First-principles data

La4BiTe3 in Pm-3m by DFT (r2SCAN) -> middle principal plasma frequency normalised by the highest 1, α$_{sol}$ (flat surface) 60 %, daylight transmittance at a film thickness of 10 nm 61 %, plasmonic quality factor −ε$_1$/ε$_2$ at 633 nm 0.00, 633 nm reflectivity 25 %, polarization-dependent reflectance difference (633 nm) 0 points